First-principles data

We ran r2SCAN shifted to the HSE06 gap on rhombohedral Al2(CN2)3 [R-3c, no. 167] and found that its refractive index at 589 nm (E ⊥ c) is 1.71 and its c-axis refractive index at 589 nm is 2.50.